Simulation summary

orthorhombic Hf$_5$Sn$_7$O$_{24}$ (Pmmm); G₀W₀@r²SCAN; calculated direct–fundamental quasiparticle gap difference (G₀W₀, electron–hole interaction neglected) 0.00 eV
triclinic TlTc$_2$O$_8$ (P$\bar{1}$); G₀W₀@r²SCAN; calculated direct–fundamental quasiparticle gap difference (G₀W₀, electron–hole interaction neglected) 0.15 eV
monoclinic PbGe$_2$O$_5$ (P2$_1$/c); G₀W₀@r²SCAN; calculated direct–fundamental quasiparticle gap difference (G₀W₀, electron–hole interaction neglected) 0.34 eV
rhombohedral C$_4$H$_2$BN (R3m); G₀W₀@r²SCAN; calculated direct–fundamental quasiparticle gap difference (G₀W₀, electron–hole interaction neglected) 0.56 eV
rhombohedral Na$_2$Ba$_4$O$_5$ (R$\bar{3}$m); G₀W₀@r²SCAN; calculated direct–fundamental quasiparticle gap difference (G₀W₀, electron–hole interaction neglected) 0.06 eV
TlBaHfTaO6 (F-43m); G₀W₀@r²SCAN; calculated direct–fundamental quasiparticle gap difference (G₀W₀, electron–hole interaction neglected) 0.26 eV
tetragonal LiTmHfSe$_4$ (P4$_1$22); G₀W₀@r²SCAN (remark: 4f levels left out); calculated direct–fundamental quasiparticle gap difference (G₀W₀, electron–hole interaction neglected) 0.00 eV
B1 beryllia; G₀W₀@r²SCAN; calculated direct–fundamental quasiparticle gap difference (G₀W₀, electron–hole interaction neglected) 0.28 eV
SiSe2 (I-42d); G₀W₀@r²SCAN; calculated direct–fundamental quasiparticle gap difference (G₀W₀, electron–hole interaction neglected) 0.10 eV
monoclinic Li$_2$Mg$_5$In$_2$O$_9$ (Cm); G₀W₀@r²SCAN; calculated direct–fundamental quasiparticle gap difference (G₀W₀, electron–hole interaction neglected) 0.25 eV
monoclinic PdSe$_2$O$_5$ (C2/c); G₀W₀@r²SCAN; calculated direct–fundamental quasiparticle gap difference (G₀W₀, electron–hole interaction neglected) 0.00 eV
orthorhombic Cs$_2$PbTe$_2$ (Ibam); G₀W₀@r²SCAN; calculated direct–fundamental quasiparticle gap difference (G₀W₀, electron–hole interaction neglected) 0.00 eV
CrVO4-type indium(III) phosphate (Cmcm); G₀W₀@r²SCAN; calculated direct–fundamental quasiparticle gap difference (G₀W₀, electron–hole interaction neglected) 0.30 eV
trigonal magnesium antimonate (MgSb$_2$O$_6$) (P321); G₀W₀@r²SCAN; calculated direct–fundamental quasiparticle gap difference (G₀W₀, electron–hole interaction neglected) 0.08 eV
CaAl2ThO6 (Pmn21); G₀W₀@r²SCAN; calculated direct–fundamental quasiparticle gap difference (G₀W₀, electron–hole interaction neglected) 0.05 eV
cubic beryllium molybdate (BeMoO$_4$) (Pm$\bar{3}$n); G₀W₀@r²SCAN; calculated direct–fundamental quasiparticle gap difference (G₀W₀, electron–hole interaction neglected) 0.00 eV
zinc-blende boron monophosphide (F$\bar{4}$3m); G₀W₀@r²SCAN; calculated direct–fundamental quasiparticle gap difference (G₀W₀, electron–hole interaction neglected) 2.37 eV
monoclinic TiSnO$_4$ (P2/c); G₀W₀@r²SCAN; calculated direct–fundamental quasiparticle gap difference (G₀W₀, electron–hole interaction neglected) 0.19 eV
cubic Mg$_3$NF$_3$ (Pm$\bar{3}$m); G₀W₀@r²SCAN; calculated direct–fundamental quasiparticle gap difference (G₀W₀, electron–hole interaction neglected) 0.00 eV
cubic disodium tungstate (Na$_2$WO$_4$) (Fd$\bar{3}$m); G₀W₀@r²SCAN; calculated direct–fundamental quasiparticle gap difference (G₀W₀, electron–hole interaction neglected) 0.00 eV
monoclinic lead(II) selenate (PbSeO$_4$) (C2/c); G₀W₀@r²SCAN; calculated direct–fundamental quasiparticle gap difference (G₀W₀, electron–hole interaction neglected) 0.16 eV
monoclinic LiN$_3$O$_4$·2H$_2$O (C2/c); G₀W₀@r²SCAN; calculated direct–fundamental quasiparticle gap difference (G₀W₀, electron–hole interaction neglected) 0.06 eV
orthorhombic Sr$_5$O$_4$Te (Cmcm); G₀W₀@r²SCAN; calculated direct–fundamental quasiparticle gap difference (G₀W₀, electron–hole interaction neglected) 0.04 eV
orthorhombic LaScO3 (Pnma); G₀W₀@r²SCAN; calculated direct–fundamental quasiparticle gap difference (G₀W₀, electron–hole interaction neglected) 0.00 eV